Calculated properties

Formula  Case  Method  Remark  E_seg,min (from a bulk Ir substitutional site, negative if bound) [eV]
Cu-doped Σ11 (113)[1-10] symmetric tilt grain boundary in fcc Ir  solute coverage of one atom per 0.86 nm²  RPBE  the same calculation in r2SCAN missed its lab check  -0.21